Computed values

Crystal, Space group, Case, Functional, Calculated band gap [eV]
rhombohedral AuCsF6, R-3m, "(11-20) facet, 12.1 Å thin film", TM, 2.62
orthorhombic Bi2SnBa, Cmcm, "(110) facet, 9.0 Å thin film", DFT-HSE06, 0.00
MnIrCoSi, Imm2, -, HSE12s, 0.00
Y2MgSe3, -, "(001) film, around 9 Å in thickness, indices relative to the ordered structure's axes, outermost Y exchanged for Dy", PBEsol+SOC, 0.00
tetragonal Ga4NbTiV4, P4/m, -, HSE12s, 0.00
CdHgS2, R-3m, "(10-10) surface, 5.9 Å film", r2SCAN+D3(BJ), 0.52
orthorhombic SrLi2AsH, Cmcm, "(100) facet, 8.4 Å thin film", SG4, 1.54
InNi2Lu2, -, "(100) film, about 7 Å thick, with lanthanum in place of the outermost lutetium", DFT-PBEsol, 0.00